Simulation summary

compound, space group, theory, result
Ag2I3Br, P-1, r²SCAN+rVV10, cell volume per atom 31.1 Å^3/atom
BaCu2S2, I4/mmm, DFT (r2SCAN), E_f -1.11 eV atom⁻¹